First-principles data

Crystal & Method & Shortest bond from adsorbate N to surface Al [Å] & C-C bond length within the adsorbate [Å] & C-N bond length within the adsorbate [Å] \\
\hline
CH$_{3}$CH(CH$_{3}$)NH$_{2}$(ads) on NiAl(110) with Al/Ni termination & rev-vdW-DF2 & 2.09 & 1.52 & 1.50 \\